First-principles data

r2SCAN predicts that the (211) facet of irarsite (AsIrS) (space group P2_13, #198) (remark: may be polar) has a γ_surf of 1.90 J/m².
r2SCAN predicts that Au6LiSc (space group Fm-3m, #225) has a net magnetic moment μ of 0.00 μB per atom.
Boltzmann equation in PET-OMat, on a structure that the potential relaxed and DFT didn't gives AsFeGeO6 (space group P312, #149) (temperature: 300) a ratio of coherences' conductivity κC to total lattice thermal conductivity at 300 K (Boltzmann equation, machine-learned force field) of 2.51 %, a relative weight of the four-phonon channel in the scattering of phonons that carry heat, from MLIP-based Boltzmann transport at 300 K of 3.7 %, a MFP below which phonons contribute 50% of κ_lat at 300 K (ML potential, BTE) of 38.4 nm, a lattice thermal conductivity along the a axis at 300 K from the Boltzmann transport equation with a machine learning interatomic potential of 13.37 W/mK, a lattice thermal conductivity along the b axis at 300 K from the Boltzmann transport equation with a machine-learning potential of 13.37 W/mK and a κL along c at 300 K (MLIP-BTE) of 10.89 W/mK.
r2SCAN predicts that Al11Cu4Mn13Te32 (space group P-4, #81) (remark: the magnetic order is undecided) has a net magnetic moment μ of 0.07 μB per atom.
r2SCAN gives GaGe2 (space group I41/amd) a shear modulus G of 23 GPa and a modulus of elasticity of 62 GPa.
r2SCAN+U gives NiO5Ti2 (space group Cmcm, #63) a phonon mean free path at 50% cumulative lattice thermal conductivity at 300 K (BTE, r2SCAN+U) of 56.6 nm and a 4-phonon to total scattering rate ratio τ_4ph⁻¹/τ_tot⁻¹ for heat-carrying modes (phonon BTE, r2SCAN+U, 300 K) of 6.9 %.
r2SCAN predicts that ordered Hg0.375Zn0.625Se (space group Pm, #6) has a heat of formation of -0.61 eV per atom.
r2SCAN predicts that the (110) facet of LiN4TiVZn (space group I-4, #82) has a γ_surf of 1.81 J/m².
r2SCAN gives CaIn2Zn2 (space group I4/mmm, #139) a heat of formation of -0.34 eV per atom.
r2SCAN predicts that ZrSn3O8 (space group Pmn21) has a shear modulus G of 98 GPa and a modulus of elasticity of 255 GPa.
r2SCAN predicts that the (110) surface of K2MgS2 (space group Ibam) has a γ_surf of 0.34 J/m².
Boltzmann equation in PET-MAD, on a structure that the potential relaxed and DFT didn't predicts that GaGe2SbTe6 (space group R3, #146) (temperature: 300) has a ratio of coherences' conductivity κC to total lattice thermal conductivity at 300 K (Boltzmann equation, machine-learned force field) of 14.00 %, a relative weight of the four-phonon channel in the scattering of phonons that carry heat, from MLIP-based Boltzmann transport at 300 K of 7.0 %, a MFP below which phonons contribute 50% of κ_lat at 300 K (ML potential, BTE) of 36.7 nm, a lattice thermal conductivity along the a axis at 300 K from the Boltzmann transport equation with a machine learning interatomic potential of 1.23 W/mK, a lattice thermal conductivity along the b axis at 300 K from the Boltzmann transport equation with a machine-learning potential of 1.23 W/mK and a κL along c at 300 K (MLIP-BTE) of 0.64 W/mK.